First-principles data

A substitutional Si impurity at the Al site neighboring an Al monovacancy (Si(Al)–V(Al)) in wurtzite aluminum nitride in P6_3mc (charge 0, spin 1, about C1 symmetry, nucleus: Al with 4 N at 1.87 to 1.90 Å, 1.87 Å from the atom with the most spin) was studied in DD-PBE0 on HSE06 geometries (remark: the isotropic part lacks core polarization), where its isotropic ²⁷Al hyperfine coupling a equals -14.2 MHz and its axial ²⁷Al hyperfine coupling b (A∥ = a + 2b) equals 0.51 MHz.
Within hybrid DFT (HSE06), a substitutional Os impurity at the Al site (Os(Al)) in alpha-aluminum oxide in R-3c (charge +2, spin 3/2, about C3 symmetry, nucleus: Al with 6 O at 1.84 to 1.98 Å, 3.52 Å from the atom with the most spin, mean of 3 alike) (remark: the isotropic part lacks core polarization) is found to have an isotropic ²⁷Al hyperfine coupling a of 1.51 MHz and an axial ²⁷Al hyperfine coupling b (A∥ = a + 2b) of 0.60 MHz.